Computed values

Calculations on O diffusion along the coincidence interface of Cu(111) with N-terminated wurtzite AlN(000-1) (commensurate 13:9 interface supercell, rotated 13.9°, AlN strained -2.2%/-2.2%) with RPBE (remark: the same calculation in r2SCAN missed its lab check; an idealized interface; some host atoms leave their sites in the lowest form; the cell's two interfaces act on each other across the thin layer) yield an interstitial O migration energy along [-101] of 0.36 eV and an interstitial O migration energy along [1-21] of 0.36 eV.
With RPBE, we obtain for O diffusion along the Σ11 symmetric tilt grain boundary of fcc Ir with boundary plane (113) and tilt axis [1-10] (remark: the same calculation in r2SCAN missed its lab check) an interstitial O migration energy along [1-10] of 1.16 eV and an interstitial O migration energy along [33-2] of 1.72 eV.